CuCl(110) surface, reaction Cu(N2H4)* + Cl* → Cu vacancy + CuCl(N2H4)(g) at a top Cu atom (originally bonded to 3 Cl), cell area 1.60 nm² / ωB97M-V//r2SCAN+rVV10 (remark: not checked against measurements; the whole slab distorted, so it may not be the real surface) / etch product desorption energy 1.87 eV
HfF4(100) with one added HfF4 unit, reaction Hf(CO)2* + 4 F* → HfF4(CO)2(g) at the added Hf atom (originally bonded to 6 F), 1.52 nm² cell / r2SCAN+rVV10 (remark: not checked against measurements) / etch product desorption energy 2.52 eV
YF3(010) with one added YF3 unit, reaction Y(hfac)3* → Y(hfac)3(g) at the added Y atom (originally bonded to 6 F), 1.66 nm² cell / HSE06-D3(BJ)//r2SCAN+rVV10 (remark: not checked against measurements) / etch product desorption energy 2.18 eV
α-PdCl2(110), reaction Pd(CF3COO)* + Cl* → Pd vacancy + PdCl(CF3COO)(g) at a top Pd atom (originally bonded to 4 Cl), 1.55 nm² cell / r2SCAN+rVV10 (remark: not checked against measurements) / etch product desorption energy 4.77 eV
BaF2(111) surface, reaction Ba(py)* + 2 F* → Ba vacancy + BaF2(py)(g) (py = pyridine) at a top Ba atom (originally bonded to 7 F), cell area 1.48 nm² / HSE06-D3(BJ)//r2SCAN+rVV10 (remark: not checked against measurements) / etch product desorption energy 5.75 eV
fluorinated (110)-oriented rutile SnO2 with a surface fluorine concentration of 9.3 atoms nm⁻², reaction Sn(OCH3)3* + F* → Sn vacancy + SnF(OCH3)3(g) at a top Sn atom (originally bonded to 5 O and 1 F), cell area 1.29 nm² / RPBE//r2SCAN+rVV10 (remark: not checked against measurements; a state may be metastable; sensitive to the slab's thickness; the last uptake includes an O atom's return to its site) / etch product desorption energy 0.73 eV
CuBr(110), reaction Cu(NH3)* + Br* → Cu vacancy + CuBr(NH3)(g) at a top Cu atom (originally bonded to 3 Br), 1.78 nm² cell / rev-vdW-DF2//r2SCAN+rVV10 (remark: not checked against measurements; the whole slab distorted, so it may not be the real surface) / etch product desorption energy 1.45 eV
GaF3(01-12) at its fivefold site, reaction Ga(SCH3)3* → Ga vacancy + Ga(SCH3)3(g) at a top Ga atom (originally bonded to 5 F), 2.01 nm² cell / r2SCAN+rVV10 (remark: not checked against measurements; a state may be metastable) / etch product desorption energy 3.75 eV
chlorine-terminated m-HfO2(-111) with a Cl surface density of 9.2 nm⁻², reaction Hf(acnac)* + 3 Cl* → Hf vacancy + HfCl3(acnac)(g) (acnac = 4-iminopent-2-en-2-olate) at a top Hf atom (originally bonded to 4 O and 3 Cl), cell area 1.31 nm² / HSE06-D3(BJ)//r2SCAN+rVV10 (remark: not checked against measurements; includes the strain of a crowded layer; may include a rearrangement of the surface) / etch product desorption energy 2.61 eV
a-SiO2 carrying 1.4 free OH nm⁻², reaction Si(CH3COO)4* + 4 H* (on O) → Si vacancy holding 4 H + Si(CH3COO)4(g) at a top Si atom (originally bonded to 4 O), cell area 1.45 nm² / ωB97M-V//r2SCAN+rVV10 (remark: not checked against measurements; a state may be metastable; another Si also takes a fifth neighbour, which the equation doesn't show; one patch of a glass that a learned potential made; the site is in a strained three-membered ring; the surface is metastable, as it has a lower form) / etch product desorption energy 2.27 eV
bare bixbyite Y2O3(111) surface, reaction Y(tfac)3* + 3 H* (on O) → Y vacancy holding 3 H + Y(tfac)3(g) (tfac = trifluoroacetylacetonate) at a top Y atom (originally bonded to 5 O), cell area 1.94 nm² / HSE06-D3(BJ)//r2SCAN+rVV10 (remark: not checked against measurements; a state may be metastable) / etch product desorption energy 5.82 eV
amorphous HfOF2, reaction Hf(HCOO)4* → Hf vacancy + Hf(HCOO)4(g) at a top Hf atom (originally bonded to 6 F), 1.39 nm² cell / rev-vdW-DF2//r2SCAN+rVV10 (remark: not checked against measurements; one site of one small amorphous model) / etch product desorption energy 3.49 eV
ZnF2(110) surface, reaction Zn(OiPr)2* → Zn vacancy + Zn(OiPr)2(g) at a top Zn atom (originally bonded to 5 F), cell area 1.65 nm² / RPBE//r2SCAN+rVV10 (remark: not checked against measurements; a state may be metastable) / etch product desorption energy 0.89 eV
fluorinated monoclinic HfO2(-111) surface at a F coverage of 18.3 nm⁻², reaction Hf(OiPr)4* → Hf vacancy + Hf(OiPr)4(g) at a top Hf atom (originally bonded to 6 F; already out on the surface, 6.3 Å from its lattice site), surface: rebuilt, cell area: 1.31 nm² / RPBE//r2SCAN+rVV10 (remark: not checked against measurements; includes a rearrangement of the surface; the surface has many rebuilt forms, and lower ones may exist; the surface is metastable, as it has a lower form) / etch product desorption energy -0.33 eV
LiF(100), reaction Li(CH3COO)* → Li vacancy + Li(CH3COO)(g) at a top Li atom (originally bonded to 5 F), 1.18 nm² cell / HSE06-D3(BJ)//r2SCAN+rVV10 (remark: not checked against measurements) / etch product desorption energy 3.37 eV
LaF3(0001) surface, reaction La(tfac)* + 2 F* → La vacancy + LaF2(tfac)(g) (tfac = trifluoroacetylacetonate) at a top La atom (originally bonded to 9 F), cell area 1.33 nm² / RPBE//r2SCAN+rVV10 (remark: not checked against measurements) / etch product desorption energy 2.09 eV
β-PbF2(111) surface, reaction PbBr2* → Pb vacancy + PbBr2(g) at a top Pb atom (originally bonded to 7 F), cell area 1.35 nm² / ωB97M-V//r2SCAN+rVV10 (remark: not checked against measurements; may include a rearrangement of the surface; the vacancy's form may be peculiar to r2SCAN+rVV10) / etch product desorption energy 2.97 eV
CuCl2(001), reaction Cu(NMe2)2* → Cu vacancy + Cu(NMe2)2(g) at a top Cu atom (originally bonded to 4 Cl), 1.67 nm² cell / r2SCAN+rVV10 (remark: not checked against measurements; a lower magnetic state may exist; a state may be metastable; another spin state is close in energy; its electronic state is in doubt) / etch product desorption energy 2.77 eV
fluorinated anatase TiO2(101) at an F density of 10.3 per nm², reaction Ti(HCOO)2* + 2 F* → Ti vacancy + TiF2(HCOO)2(g) at a top Ti atom (originally bonded to 4 O and 2 F), cell area 1.16 nm² / rev-vdW-DF2//r2SCAN+rVV10 (remark: not checked against measurements) / etch product desorption energy 2.90 eV
non-crystalline ZrF4, reaction Zr(acac)4* → Zr vacancy + Zr(acac)4(g) at a top Zr atom (originally bonded to 6 F), cell area 1.39 nm² / HSE06-D3(BJ)//r2SCAN+rVV10 (remark: not checked against measurements; a state may be metastable; crowded by its periodic images; one site of one small amorphous model) / etch product desorption energy 2.57 eV
CaF2(111) surface, reaction CaI* + F* → Ca vacancy + CaFI(g) at a top Ca atom (originally bonded to 7 F), cell area 1.52 nm² / HSE06-D3(BJ)//r2SCAN+rVV10 (remark: not checked against measurements) / etch product desorption energy 6.43 eV